DFT results

formula  symmetry  case  functional  remark  result
4H-CSi  -  Ir interstitial, 4H polytype, charge +2, spin 1/2, about Cs symmetry, nucleus: Si with 4 C at 1.86 to 1.88 Å, 4.03 Å from the atom with the most spin  DD-PBE0 on HSE06 geometries  this charge is never the stable one; sensitive to the k-mesh  Voronoi spin population of the atom 0.038 electrons
C  Fd-3m, No. 227  substitutional Mg paired with substitutional Sn, charge +1, spin 1/2, about Cs symmetry, nucleus: C with 4 C at 1.52 to 1.55 Å, 2.37 Å from the atom with the most spin, mean of 4 alike  r2SCAN on HSE06 geometries  -  Voronoi spin population of the atom 0.017 electrons
HfO2  Pca21, No. 29  F incorporated on the O sublattice paired with Ti incorporated on the Hf sublattice, charge -1, spin 1, on the O site with 3 Hf at a mean 2.10 Å, about C1 symmetry, nucleus: Hf with 7 O at 2.06 to 2.23 Å, 3.32 Å from the atom with the most spin  r2SCAN on HSE06 geometries  the electron may be partly the host's own  Voronoi spin population of the atom 0.017 electrons
HfO4Zr  Pc, No. 7  La incorporated on the Zr sublattice paired with W incorporated on the Hf sublattice, polar orthorhombic phase, Hf and Zr in alternate (001) planes, charge 0, spin 1/2, about C1 symmetry, nucleus: Zr with 7 O at 2.03 to 2.26 Å, 3.48 Å from the atom with the most spin  HSE06  -  Voronoi spin population of the atom 0.003 electrons; site-projected net spin of s character (PAW sphere) 0.002 electrons; Nd↑ − Nd↓ in the atom's PAW sphere 0.002 electrons
diamond cubic Si  -  substitutional Pt paired with substitutional Se, charge 0, spin 1, about C3v symmetry, nucleus: Si with 4 Si at 2.36 Å, 5.94 Å from the atom with the most spin, mean of 6 alike  PBEsol on HSE06 geometries  the ground state is unsure; a mean over unlike nuclei or directions; not a gapped ground state in this method; sensitive to the k-mesh  Voronoi spin population of the atom 0.019 electrons
w-AlN  -  B incorporated on the Al sublattice paired with Y incorporated on the Al sublattice, charge -1, spin 1/2, about Cs symmetry, nucleus: Al with 4 N at 1.88 to 1.92 Å and 1 B at 2.39 Å, 2.39 Å from the atom with the most spin, mean of 2 alike  r2SCAN on HSE06 geometries  -  Voronoi spin population of the atom 0.073 electrons
zinc-blende GaP  -  O incorporated on the P sublattice paired with a Ga monovacancy, charge -1, spin 1/2, about C1 symmetry, nucleus: P with 3 Ga at 2.32 to 2.36 Å, 3.44 Å from the atom with the most spin  r2SCAN on HSE06 geometries  -  Voronoi spin population of the atom 0.270 electrons
cubic Y2O3  Ia-3  Al on Y's site, charge -1, spin 1/2, on the Y site with 6 O at a mean 2.28 Å, about C1 symmetry, nucleus: O with 4 Y at 2.21 to 2.28 Å, 4.14 Å from the atom with the most spin  r2SCAN on HSE06 geometries  -  Voronoi spin population of the atom 0.062 electrons
hexagonal La2O3  -  Hf incorporated on the La sublattice paired with Hf incorporated on the La sublattice, charge +1, spin 1/2, about C1 symmetry, nucleus: Hf with 6 O at 2.10 to 2.15 Å, part of the defect, 3.96 Å from the atom with the most spin  PBEsol on HSE06 geometries  this charge is never the stable one  Voronoi spin population of the atom 0.005 electrons
β-N4Si3  -  Si-on-N antisite paired with Ti incorporated on the Si sublattice, charge 0, spin 1/2, on the N site with 3 Si at a mean 1.73 Å, about Cs symmetry, nucleus: Si with 3 N at 1.73 to 1.82 Å and 1 Ti at 2.32 Å, 2.32 Å from the atom with the most spin  HSE06  -  Voronoi spin population of the atom 0.023 electrons; site-projected net spin of s character (PAW sphere) -0.007 electrons; Np↑ − Np↓ in the atom's PAW sphere -0.004 electrons; Nd↑ − Nd↓ in the atom's PAW sphere 0.008 electrons
hafnon (HfO4Si)  -  F incorporated on the O sublattice paired with the H interstitial, charge +1, spin 1/2, about C1 symmetry, nucleus: Si with 3 O at 1.60 to 1.61 Å and 1 F at 1.70 Å, 1.98 Å from the atom with the most spin  DD-PBE0 on HSE06 geometries  this charge is never the stable one  Voronoi spin population of the atom 0.013 electrons
zinc-blende GeSi  -  Nb incorporated on the Si sublattice, an ordered alloy, charge 0, spin 1/2, about D2d symmetry, nucleus: Si with 4 Ge at 2.40 Å, 3.95 Å from the atom with the most spin, mean of 4 alike  PBEsol on HSE06 geometries  -  Voronoi spin population of the atom -0.002 electrons